Computed values

LAK on r2SCAN geometries run on amorphous In-Ga-Zn-O (In:Ga:Zn = 3:1:1), O atom (bonded to 2 In and 2 Ga; 3.82 Å from the defect) at interstitial H (charge +1; as a hydroxyl; nearest metals Zn at 2.4 Å, Zn at 2.4 Å, In at 2.6 Å, Zn at 2.8 Å and Zn at 2.9 Å) (remark: such values missed their lab check; a learned potential made the glass) finished: ¹⁷O quadrupolar coupling constant C_Q = 3.44 MHz
r2SCAN+rVV10 run on wurtzite Al₀.₆₇Sc₀.₃₃N(0001) capacitor with Re(0001) electrodes under short-circuit boundary conditions, 8 cation planes thick, ordered alloy with zigzag chains of the rarer cation, hcp Re strained to fit the film, abrupt single-domain model, planes counted from the interface that the polarization points away from (remark: not checked against measurements) finished: PDOS of cation plane 1 at the Fermi level = 0.029 per eV per cation, PDOS of cation plane 2 at the Fermi level = 0.0033 per eV per cation, PDOS of cation plane 3 at the Fermi level = 0.00037 per eV per cation, PDOS of cation plane 4 at the Fermi level = 0.00011 per eV per cation, PDOS of cation plane 5 at the Fermi level = 0.00032 per eV per cation, PDOS of cation plane 6 at the Fermi level = 0.0019 per eV per cation
optB88-vdW//rev-vdW-DF2 run on reaction Ti(CH3CH(CH3)O)4(g) + Al(C2H5)3(g) → TiAl(s) + 2 CH3CH2CH3(g) + 2 CH3CHCH2(g) + C2H4(g) + 4 CO(g) + 11/2 H2(g) (remark: this method missed its lab check, putting depositions too far uphill) finished: reaction energy (electronic) = 12.29 eV, ΔG_rxn (200 °C, each gas at 1 bar) = 2.37 eV, ΔG_rxn (300 °C, each gas at 1 bar) = 0.64 eV, ΔG_rxn (400 °C, each gas at 1 bar) = -1.09 eV
transition-state theory with Eckart tunneling on PBE0-D3(BJ)//ωB97X-D3(BJ) run on reaction of TiF₄ with HCl to form TiClF₃ and HF in the gas phase (remark: the same calculation in ωB97M-V missed its lab check on rates) finished: log₁₀ of the second-order rate constant (cm³ molecule⁻¹ s⁻¹) in the infinite-pressure limit at 100 °C = -19.1, log₁₀ of the second-order rate constant (cm³ molecule⁻¹ s⁻¹) in the infinite-pressure limit at 200 °C = -17.7, log₁₀ of the second-order rate constant (cm³ molecule⁻¹ s⁻¹) in the infinite-pressure limit at 300 °C = -16.8, log₁₀ of the second-order rate constant (cm³ molecule⁻¹ s⁻¹) in the infinite-pressure limit at 400 °C = -16.1
r2SCAN+rVV10 run on Hf₀.₅Zr₀.₅O₂ (Pca2₁) doped with Ce at 6.25% of the cation sublattice, (111) film at -3% biaxial strain, one quasi-random Hf15Zr15Ce2O64 cell, single domain, axis 1 the long one and 3 along the polarization as counted from fluorite (remark: not checked against measurements) finished: e33 piezoelectric coefficient = -2.42 C/m², e31 piezoelectric coefficient = -1.16 C/m², e32 piezoelectric coefficient = -1.93 C/m², e15 piezoelectric coefficient = -0.07 C/m², e24 piezoelectric coefficient = 0.81 C/m²
r2SCAN+rVV10 on rev-vdW-DF2 geometries run on pristine Cu(100), ordered monolayer of the alkyne C14H26 (R-C≡CH → RCC* + ½ H2, R = dodecyl), 5.26 molecules per nm², 2 per cell (remark: this kind of calculation missed its lab check; such changes were mostly too negative) finished: ΔΦ = -2.03 eV
PBEsol + Boltzmann transport with electron-phonon scattering run on orthorhombic LaRh [No. 63], axes a < c < b (remark: the same calculation in r2SCAN missed its lab check on Hall coefficients for a constant mean free path) finished: ordinary RH at 295 K (H ∥ a, low-field limit, negative if electron-like) = -7.76 ×10⁻¹⁰ m³/C, normal Hall coefficient at 295 K (low field along b, negative for n-type conduction) = 5.89 ×10⁻¹⁰ m³/C, ordinary Hall resistivity per unit field ρH/B at 295 K for weak B along c (negative for electron-like conduction) = -18.6 ×10⁻¹⁰ m³/C, direction-averaged ordinary low-field Hall coefficient RH at 295 K (negative for electrons) = -6.82 ×10⁻¹⁰ m³/C, Hall mobility μH limited by electron-phonon scattering (T = 295 K, from orientationally averaged quantities) = 22 cm2/V·s
LDA run on antipolar orthorhombic (Pbca) ZrO₂ doped with 6.25 cat.% Sc, charge-compensated by oxygen vacancies on 1.56% of the O sites, clamped to the polar phase's (001) plane at -3% biaxial strain, in its own lowest orientation, one quasi-random Zr30Sc2O63 cell (remark: not checked against measurements) finished: smallest of the three pseudocubic lattice parameters = 4.865 Å, intermediate axis length of the pseudocubic unit cell = 5.045 Å, largest pseudocubic lattice parameter = 5.253 Å
ωB97M-V//ωB97X-D3(BJ) run on gaseous Se(SiMe3)Cl, name: chloro(trimethylsilyl)selenium finished: weight of Se-centered 4p orbitals in the vertical-ionization hole orbital = 78 %, weight of Cl-centered 3p orbitals in the vertical-ionization hole orbital = 15 %, root-mean-square orbital radius r_rms of the electron removed by vertical ionization = 1.7 Å
HSE06 run on zinc-blende GaAs [F-43m], vacancy of As, charge +2, spin 1/2, about C3v symmetry, nucleus: Ga with 4 As at 2.45 to 2.46 Å, 7.83 Å from the atom with the most spin, mean of 6 alike (remark: this charge is never the stable one; rough, as it's sensitive to the k-mesh; the isotropic part lacks core polarization) finished: isotropic hf interaction constant a of ⁶⁹Ga = 12.6 MHz, ⁶⁹Ga anisotropic hyperfine parameter b (A∥ = a + 2b) = 0.41 MHz
r2SCAN ΔSCF on r2SCAN+rVV10 geometries run on α-cristobalite SiO2(101) with 4.9 single silanols per nm², surface O atom (bonded to Si, and to Sb of the adsorbate; 0.1 Å below the adsorbate-free surface's top heavy atom) beside reacted Sb(NMe2)3 (turned into C6H19N3Sb (with H from the slab, on O)), coverage 0.61 per nm² (remark: its lab check passed, but had no case like this; other products may be lower) finished: initial-state part of BE(O 1s) − BE(substrate O 1s) = -1.50 eV
DD-RSH-CAM run on 2H-tungsten(IV) selenide, arsenic incorporated on the selenium sublattice (AsSe) finished: nearest-neighbor As-W distance (charge state 0) = 2.52 Å, As off-site displacement, q = 0 = 0.05 Å
HSE06 run on O dangling bond (backed by one Si) near the interface of SiO2 on Si(001), 3.8 Å into the amorphous SiO2 from interface 1, total charge 0, reaction: O-H → bare O + H on a nearby anion (remark: one path at one site in one model; not checked against measurements) finished: EFS − EIS = 2.35 eV
ωB97X-D3(BJ) run on reactant complex of the gas-phase protolysis Al(N(CH3)2)3 + CH3OH → Al(N(CH3)2)2(CH3O) + HN(CH3)2, singlet finished: entropy difference ΔS vs. free reactants (298 K, 1 bar) = -145.0 J/(mol K), total Hirshfeld charge of the reactant 1 fragment = -0.27 e
scalar-relativistic r2SCAN run on an isolated pair of neutral B and La atoms, lowest electronic state found finished: energy spacing of the two most stable electronic configurations identified at an interatomic distance of 0.15 Å = 0.20 eV, energy spacing of the two most stable electronic configurations identified at an interatomic distance of 0.2 Å = 0.07 eV, energy spacing of the two most stable electronic configurations identified at an interatomic distance of 0.25 Å = 0.14 eV, energy spacing of the two most stable electronic configurations identified at an interatomic distance of 0.45 Å = 0.82 eV, energy spacing of the two most stable electronic configurations identified at an interatomic distance of 0.5 Å = 0.27 eV, energy spacing of the two most stable electronic configurations identified at an interatomic distance of 0.7 Å = 0.55 eV
ωB97M-V//ωB97X-D3(BJ) run on gas-phase electron-impact dissociative ionization Rh(CO) + e⁻ → CO⁺ + Rh + 2e⁻ (remark: not checked against measurements; a ground state's spin is unsure; an atom's spin-orbit lowering may be too small) finished: thermochemical threshold at 0 K = 16.36 eV